compound & system & method & remark & ΔE$_{rem}$ (minimum over sites found, any ligands supplied by the surface) [eV] \\
\hline
initially bare ZrN(100), after adsorbing 1.2 I per nm² & removal of one surface atom as ZrI(g), 0.84 nm² cell & RPBE//r²SCAN+rVV10 & not checked against measurements; an upper bound & 7.80 \\
initially bare Si(111), with adatoms and rest atoms (2×2), after adsorbing 10.4 Cl per nm² & removal of one surface atom as SiCl3(g), 1.53 nm² cell & rev-vdW-DF2//r²SCAN+rVV10 & not checked against measurements; a rebuilt layer, which a real surface needn't reach; an upper bound & 2.49 \\
initially bare Rh(100), after adsorbing 10.5 F per nm² & removal of one surface atom as RhF3(g), 1.15 nm² cell & RPBE//r²SCAN+rVV10 & not checked against measurements; an upper bound & 2.17 \\
(2×1)-reconstructed Ge(100) with one H on every dimer atom after H→Cl exchange of 4.7 per nm² & removal of one surface atom as GeCl4(g), 1.28 nm² cell & rev-vdW-DF2//r²SCAN+rVV10 & not checked against measurements; an upper bound & 3.91 \\
diamond(111), with one H on each top C atom, after replacing 18.3 H per nm² by F & removal of one surface atom as CF(g), 0.88 nm² cell & r²SCAN+rVV10 & not checked against measurements; an upper bound & 9.25 \\
2.7 nm⁻² HCl adsorbed on β-Si$_3$N$_4$(0001) with 6.0 nm⁻² OH and 6.0 nm⁻² NH & removal of one surface atom as NH3(g), 1.50 nm² cell & HSE06//r²SCAN+rVV10 & not checked against measurements; a rebuilt layer, which a real surface needn't reach; an upper bound; the starting surface has a lower form & 1.09 \\
initially bare Ru(10-10), after adsorbing 1.1 I per nm² & removal of one surface atom as Ru(g), 0.92 nm² cell & RPBE//r²SCAN+rVV10 & not checked against measurements; an upper bound; its electronic state is in doubt; r2SCAN+rVV10's magnetism here may be an artefact & 7.11 \\
InP(110) slab, initially bare, with Cl surface coverage of 10.9 atoms per square nanometre & removal of one surface atom as InCl(g), 1.47 nm² cell & HSE06//r²SCAN+rVV10 & not checked against measurements; a rebuilt layer, which a real surface needn't reach; an upper bound & 1.44 \\
clean Al(100) surface after uptake of 9.4 I atoms/nm² & removal of one surface atom as AlI(g), 1.27 nm² cell & rev-vdW-DF2//r²SCAN+rVV10 & not checked against measurements; a rebuilt layer, which a real surface needn't reach; an upper bound & 1.85 \\
clean Ir(100) surface after uptake of 27.2 O atoms/nm² & removal of one surface atom as IrO3(g), 1.18 nm² cell & RPBE//r²SCAN+rVV10 & not checked against measurements; a rebuilt layer, which a real surface needn't reach; an upper bound & 2.50 \\
GaAs(110) slab, initially bare, with Br surface coverage of 3.0 atoms per square nanometre & removal of one surface atom as GaBr(g), 1.35 nm² cell & HSE06//r²SCAN+rVV10 & not checked against measurements; a rebuilt layer, which a real surface needn't reach; an upper bound & 2.55 \\
clean Au(111) surface after uptake of 3.4 F atoms/nm² & removal of one surface atom as AuF3(g), 0.87 nm² cell & rev-vdW-DF2//r²SCAN+rVV10 & not checked against measurements; an upper bound & 3.68 \\
bare In$_{0.5}$Ga$_{0.5}$As(110) surface & removal of one surface atom as In(g), 1.46 nm² cell & RPBE//r²SCAN+rVV10 & not checked against measurements; an upper bound; the alloy is an ordered stand-in & 3.35 \\
clean Co(0001) surface after uptake of 28.5 H atoms/nm² & removal of one surface atom as Co(g), 0.63 nm² cell & r²SCAN+rVV10 & not checked against measurements; a lower structure may exist; an upper bound & 5.37 \\
surface obtained by adsorbing 10.1 HCl per nm² on the bare (111) face of bixbyite-structured In$_2$O$_3$ & removal of one surface atom as H2O(g), 1.78 nm² cell & HSE06//r²SCAN+rVV10 & not checked against measurements; a rebuilt layer, which a real surface needn't reach; an upper bound & 0.96 \\
OH/H$_2$O-terminated GaN(0001) (3:1, one ligand on every top Ga) after HF adsorption at 7.6 nm⁻² & removal of one surface atom as NH3(g), 1.05 nm² cell & rev-vdW-DF2//r²SCAN+rVV10 & not checked against measurements; a rebuilt layer, which a real surface needn't reach; an upper bound; the polar slab has an unscreened field; the starting surface has a lower form & 1.60 \\